Simulation summary

## clinopyroxene ZnSiO₃ (C2/c, No. 15), interstitial O
r2SCAN with HSE06 band edges results
zero-phonon line energy E_ZPL for capture of an electron by the defect with charge -1: 2.54 eV
lattice relaxation energy for electron capture by the -1 charge state: 1.70 eV
avg. phonon energy (e⁻ capture at q = -1): 81 meV
lower-bound Huang-Rhys factor for capture of an electron by the defect with charge -1: 20.9
classical barrier for electron capture by multiphonon emission at a center of charge -1: 0.11 eV

## orthorhombic SnSe (Pnma, No. 62), In incorporated on the Sn sublattice
r2SCAN+rVV10 with HSE06 band edges results
zero-phonon line energy E_ZPL for capture of an electron by the defect with charge 0: 0.72 eV
lattice relaxation energy for electron capture by the 0 charge state: 0.24 eV
avg. phonon energy (e⁻ capture at q = 0): 17 meV
lower-bound Huang-Rhys factor for capture of an electron by the defect with charge 0: 14.7
classical barrier for electron capture by multiphonon emission at a center of charge 0: 0.23 eV
luminescence peak if a centre of charge 0 captures an electron radiatively: 0.47 eV

## Sr₂CuO₂Br (R-3m, No. 166), N incorporated on the O sublattice
r2SCAN with HSE06 band edges results
zero-phonon line (ZPL) for hole capture at q = -1: 2.38 eV
reorganization energy for hole capture by the q = -1 defect: 0.51 eV
average vibrational quantum for hole capture by a center of charge -1: 46 meV
lower-bound Huang-Rhys factor for capture of a hole by the defect with charge -1: 11.1
classical activation energy for non-radiative capture of a hole by the defect with charge -1: 1.74 eV
Eem (radiative h⁺ capture, initial charge -1): 1.88 eV

## BaCu₂O₂ (barium copper oxide) (I4₁/amd, No. 141), H at an interstitial site
r2SCAN with HSE06 band edges results
zero-phonon line (ZPL) for hole capture at q = 0: 1.72 eV
reorganization energy for hole capture by the q = 0 defect: 0.94 eV
Eem (radiative h⁺ capture, initial charge 0): 0.78 eV
emission FWHM at 300 K for hole capture in charge state 0: 0.55 eV